Simulation summary

crystal & space group & case & experimental value & theory & remark & result \\
\hline
ordered Cd$_{0.5}$Hg$_{0.5}$S$_{0.5}$Te$_{0.5}$ & No. 156 & - & - & DFT (PBEsol) & - & lattice parameter along the a axis 4.373 Å; c 7.171 Å; calculated density 6.609 g/cc; average nearest-neighbor distance 2.605 Å; minimum nearest-neighbour distance 2.516 Å \\
CaMgF$_{4}$ & No. 123 & - & - & DFT (PBE) & - & mixing energy relative to CaF$_{2}$ and MgF$_{2}$ in the Fm$\bar{3}$m structure 43.95 meV atom⁻¹ \\
chalcopyrite copper gallium diselenide & - & (110) surface plane, slab thickness = 8.0 Å & - & PET-OMat-S (machine-learned potential) & - & surface formation energy 0.3 J/m2 \\
rock-salt cadmium selenide & - & (110) surface plane, slab thickness = 8.0 Å & - & DFT (PBEsol) & - & surface formation energy 0.5 J/m2 \\
Ta2NbC3 & P-3m1 & neutral N interstitial, 24-atom cell, from the pure elements & - & PET-OMat-S (machine-learned potential) & - & formation enthalpy 4.0 eV \\
CrB-type nickel monoboride & - & cobalt substituting for nickel, substituted fraction x = 1/12 & - & DFT (PBEsol) & - & density of states N(E) averaged over approximately E$_{F}$ ± 0.4 eV 0.319 states/eV per atom \\
BaFe2Al9 & P6/mmm & Cr substituting for Fe, 1 in 4 & - & r2SCAN meta-GGA & doubtful: it includes the strain energy of another functional's geometry & ΔE$_{sub}$ 0.8 eV \\
LaAuAl$_{3}$ & No. 107 & neutral gold vacancy, supercell size: 25 atoms & - & DFT (PBEsol) & - & mean radial shift ⟨Δr⟩ of the defect's first neighbours (negative if inward) -0.223 Å; largest displacement of a host atom 0.269 Å \\
TaMoS$_{4}$ & No. 187 & arsenic substituting for sulfur (next to 3 Ta), substituted fraction x = 1/16 & - & PBE+D3(BJ) & - & density of states N(E) averaged over approximately E$_{F}$ ± 0.4 eV 0.365 states/eV per atom \\
Pt4SSe7 & - & Fe substituting for Pt (site 1 of 3) in a sheet, 1 in 8 & - & DFT (PBE) & doubtful & valence band maximum below the vacuum level 5.3 eV \\
ordered Mg$_{0.4}$Cd$_{0.2}$Zn$_{0.4}$Te & No. 44 & (010) surface plane, slab thickness = 4.4 Å & - & DFT-LDA & - & EA 3.5 eV \\
SrLa$_{3}$Si$_{8}$ & No. 21 & - & - & DFT-LDA & - & La–neighbour distance averaged over the 12 closest atoms 3.196 Å \\
FeNi$_{6}$ & No. 12 & - & - & DFT (PBE) & - & average volume per atom 11 Å³/atom \\
zinc-blende ZnSe & F-43m & (110) surface, 8.1 Å film & bulk ZnSe (F-43m): band gap = 2.58 eV (298 K, direct) & DFT (PBE) & - & calculated band gap 1.9 eV \\
ZrMoIr$_{2}$Si$_{2}$ & No. 31 & platinum substituting for iridium (site 1 of 2), substituted fraction x = 1/8 & - & DFT-LDA & - & density of states N(E) averaged over approximately E$_{F}$ ± 0.4 eV 0.538 states/eV per atom \\
InAl$_{2}$P$_{2}$As & No. 156 & neutral phosphorus vacancy (next to 3 Al and 1 In), 24 atoms per supercell, pure elements as reference & - & vdW-DF2 & doubtful: it includes the strain energy of another functional's geometry & formation enthalpy 2.8 eV \\
PbSb$_{2}$Te$_{4}$ & No. 166 & 2D sheet, 2-layer & - & rev-vdW-DF2 & - & calculated band gap 0.4 eV \\
BiSb$_{3}$Te$_{6}$ & - & 2D sheet & - & HSEsol & - & calculated widest band gap in the vicinity of the Fermi level 1.035 eV; calculated E$_{LUMO}$ − E$_{HOMO}$ 1.035 eV \\
ordered Zn$_{0.5}$Cd$_{2.5}$WN$_{4}$ & No. 1 & - & - & DFT-LDA & - & hole effective mass (harmonic mean over directions) 1.286 m₀ \\
silicon (Si) & - & (001) surface plane, H-terminated 8.2 Å slab & - & DFT (PBEsol) & - & centre-to-centre vertical distance between the film's highest and lowest atoms other than hydrogen 6.741 Å; smallest separation between two non-hydrogen atoms 2.342 Å \\
ZnZr$_{2}$ & No. 139 & - & - & DFT-LDA & - & density of states N(E) averaged over approximately E$_{F}$ ± 0.4 eV 0.978 states/eV per atom \\
MoSSe & No. 187 & neutral selenium antisite on the sulfur site, in-plane strain: +2% biaxial, plane: (0001), cell size: 24 atoms, μ$_{i}$ = μ$_{i}$(pure element) & - & DFT-LDA & doubtful: it includes the strain energy of another functional's geometry & formation enthalpy 0.6 eV \\
Mg$_{6}$S$_{5}$Se & No. 156 & - & - & HSE06 hybrid DFT & - & calculated widest band gap in the vicinity of the Fermi level 3.804 eV; calculated E$_{LUMO}$ − E$_{HOMO}$ 3.804 eV \\
ordered PbS$_{0.5}$Se$_{0.5}$ & No. 59 & (100) surface plane, slab thickness = 6.5 Å & - & DFT (PBE) & - & work function 4.3 eV \\